{"compound": "amorphous In-Ga oxide (In:Ga = 1:2)", "system": "O atom (bonded to 3 Ga; 3.12 Å from the defect) at interstitial H (charge -1; as a hydroxyl; nearest metals Ga at 2.5 Å, In at 2.6 Å, Ga at 2.6 Å, In at 2.8 Å and Ga at 2.9 Å)", "method": "r2SCAN", "remark": "such values missed their lab check; a learned potential made the glass; metals trap two of the electrons, and in HSE06 such forms are almost never as stable as charge +1; includes a lasting rearrangement of the glass", "quadrupole coupling C_Q of ¹⁷O [MHz]": 4.66, "field-gradient asymmetry η": 0.53}
{"compound": "amorphous InGaZnO4", "system": "O atom (bonded to 2 In and 1 Ga; 3.87 Å from the defect) at an O vacancy holding two H (charge +2; as one H on metal and a hydroxyl; the missing O was bonded to 2 In, 1 Ga and 1 Zn; nearest metals Ga at 2.0 Å, In at 2.2 Å, Zn at 2.5 Å, In at 2.5 Å and Zn at 3.2 Å)", "method": "HSE06 on r²SCAN geometries", "remark": "such values missed their lab check; a learned potential made the glass", "quadrupole coupling C_Q of ¹⁷O [MHz]": 4.77}
{"compound": "amorphous InGaZnO_x (In/Ga/Zn molar ratio 5/1/3)", "system": "O atom (bonded to 3 In and 1 Zn; 3.47 Å from the defect) at an O vacancy holding two H (charge +2; as one H on metal and a hydroxyl; the missing O was bonded to 3 In and 1 Zn; nearest metals In at 2.1 Å, In at 2.1 Å, In at 2.6 Å, Zn at 2.7 Å and In at 3.6 Å)", "method": "HSE06 on r²SCAN geometries", "remark": "such values missed their lab check; a learned potential made the glass; includes a lasting rearrangement of the glass", "quadrupole coupling C_Q of ¹⁷O [MHz]": -2.71}
{"compound": "a-In2O3", "system": "O atom (bonded to 3 In at 2.10 to 2.13 Å), defect-free, melt-quenched sample 1", "method": "r²SCAN with semicore states", "remark": "such values missed their lab check; a learned potential made the glass", "quadrupole coupling C_Q of ¹⁷O [MHz]": 4.28}
{"compound": "amorphous InGaZnO_x (In/Ga/Zn molar ratio 2/1/3)", "system": "O atom (bonded to 2 Ga and 1 Zn at 1.84 to 2.05 Å), defect-free, melt-quenched sample 2", "method": "LAK on r²SCAN geometries", "remark": "such values missed their lab check; a learned potential made the glass", "quadrupole coupling C_Q of ¹⁷O [MHz]": -4.07}
{"compound": "amorphous indium gallium oxide with an atomic In:Ga ratio of 3:1", "system": "O atom (bonded to 4 In at 2.09 to 2.24 Å), defect-free, melt-quenched sample 4", "method": "HSE06 on r²SCAN geometries", "remark": "such values missed their lab check; a learned potential made the glass", "quadrupole coupling C_Q of ¹⁷O [MHz]": 1.82}
{"compound": "amorphous InGaZnO_x (In/Ga/Zn molar ratio 3/1/1)", "system": "O atom (bonded to 3 In and 1 Ga; to 2 In and 1 Ga without the defect; 2.28 Å from the defect) at interstitial H (charge -1; as H on metal; nearest metals In at 1.8 Å, Ga at 1.9 Å, In at 2.8 Å, In at 3.0 Å and In at 3.2 Å)", "method": "r2SCAN", "remark": "such values missed their lab check; a learned potential made the glass; usually not the lowest form at this charge", "quadrupole coupling C_Q of ¹⁷O [MHz]": 4.03, "field-gradient asymmetry η": 0.33}
{"compound": "amorphous In-Ga-Zn oxide (In:Ga:Zn = 5:1:6)", "system": "O atom (bonded to 1 In and 3 Zn; 2.90 Å from the defect) at an O vacancy holding one H (charge -1; as H on metal; the missing O was bonded to 1 In and 3 Zn; nearest metals Zn at 1.6 Å, Zn at 1.8 Å, In at 2.0 Å, Zn at 2.2 Å and Zn at 3.1 Å)", "method": "r2SCAN", "remark": "such values missed their lab check; a learned potential made the glass; it may ionize in a larger cell; metals trap two of the electrons, and in HSE06 such forms are almost never as stable as charge +1", "quadrupole coupling C_Q of ¹⁷O [MHz]": -2.78, "field-gradient asymmetry η": 0.43}
{"compound": "amorphous InGaZnO_x (In/Ga/Zn molar ratio 4/2/3)", "system": "O atom (bonded to 1 In and 1 Ga; to 2 In and 1 Ga without the defect; 2.72 Å from the defect) at interstitial H (charge -1; as H on metal; nearest metals In at 1.7 Å, In at 2.1 Å, Zn at 2.9 Å, Ga at 3.0 Å and In at 3.1 Å)", "method": "r2SCAN", "remark": "such values missed their lab check; a learned potential made the glass; usually not the lowest form at this charge", "quadrupole coupling C_Q of ¹⁷O [MHz]": 4.18, "field-gradient asymmetry η": 0.75}
{"compound": "amorphous In-Ga-Zn oxide (In:Ga:Zn = 2:1:1)", "system": "O atom (bonded to 2 In, 1 Ga and 1 Zn; 2.60 Å from the defect) at an O vacancy (charge +2; the missing O was bonded to 1 In, 1 Ga and 1 Zn; nearest metals Ga at 2.1 Å, Zn at 2.1 Å, In at 2.3 Å, In at 3.7 Å and In at 3.8 Å)", "method": "r2SCAN", "remark": "such values missed their lab check; a learned potential made the glass", "quadrupole coupling C_Q of ¹⁷O [MHz]": 3.75, "field-gradient asymmetry η": 0.86}
{"compound": "amorphous InGaZnO_x (In/Ga/Zn molar ratio 1/1/2)", "system": "O atom (bonded to 1 In, 1 Ga and 2 Zn; 3.26 Å from the defect) at interstitial H (charge -1; as H on metal; nearest metals Zn at 1.5 Å, In at 2.0 Å, In at 3.3 Å, Zn at 3.6 Å and In at 3.7 Å)", "method": "HSE06 on r²SCAN geometries", "remark": "such values missed their lab check; a learned potential made the glass; usually not the lowest form at this charge; includes a lasting rearrangement of the glass", "quadrupole coupling C_Q of ¹⁷O [MHz]": 2.48}
{"compound": "amorphous In-Ga-Zn oxide (In:Ga:Zn = 4:1:1)", "system": "O atom (bonded to 3 In at 2.06 to 2.09 Å) (the higher in coupling of 2 such), defect-free, quenched sample 1", "method": "HSE06 on r²SCAN geometries", "remark": "such values missed their lab check; a learned potential made the glass", "quadrupole coupling C_Q of ¹⁷O [MHz]": 5.81}
{"compound": "amorphous In-Zn oxide (In:Zn = 5:1)", "system": "O atom (bonded to 4 In; 3.73 Å from the defect) at interstitial H (charge -1; as a hydroxyl; nearest metals Zn at 2.1 Å, In at 2.5 Å, In at 2.5 Å, In at 2.6 Å and In at 3.2 Å)", "method": "HSE06 on r²SCAN geometries", "remark": "such values missed their lab check; a learned potential made the glass; it may ionize in a larger cell; metals trap two of the electrons, and in HSE06 such forms are almost never as stable as charge +1", "quadrupole coupling C_Q of ¹⁷O [MHz]": 1.32}
{"compound": "amorphous In-Zn oxide (In:Zn = 2:1)", "system": "O atom (bonded to 3 In and 1 Zn; 3.33 Å from the defect) at an O vacancy holding two H (charge 0; as two H on metals; the missing O was bonded to 2 In and 2 Zn; nearest metals In at 2.1 Å, Zn at 2.2 Å, Zn at 2.3 Å, In at 2.3 Å and Zn at 3.3 Å)", "method": "r2SCAN", "remark": "such values missed their lab check; a learned potential made the glass", "quadrupole coupling C_Q of ¹⁷O [MHz]": 0.78, "field-gradient asymmetry η": 0.54}
{"compound": "amorphous In-Ga oxide (In:Ga = 1:1)", "system": "O atom (bonded to 1 In and 2 Ga; 3.72 Å from the defect) at interstitial H (charge -1; as H on metal; nearest metals Ga at 1.7 Å, In at 2.0 Å, Ga at 3.3 Å, In at 3.3 Å and In at 3.4 Å)", "method": "HSE06 on r²SCAN geometries", "remark": "such values missed their lab check; a learned potential made the glass; usually not the lowest form at this charge", "quadrupole coupling C_Q of ¹⁷O [MHz]": 5.14}
{"compound": "amorphous Ga-Zn oxide (Ga:Zn = 1:5)", "system": "O atom (bonded to 3 Zn; 3.91 Å from the defect) at interstitial H (charge -1; as a hydroxyl; nearest metals Zn at 2.4 Å, Zn at 2.4 Å, Zn at 2.4 Å, Ga at 2.9 Å and Zn at 2.9 Å)", "method": "r2SCAN", "remark": "such values missed their lab check; a learned potential made the glass; metals trap two of the electrons, and in HSE06 such forms are almost never as stable as charge +1", "quadrupole coupling C_Q of ¹⁷O [MHz]": 5.85, "field-gradient asymmetry η": 0.06}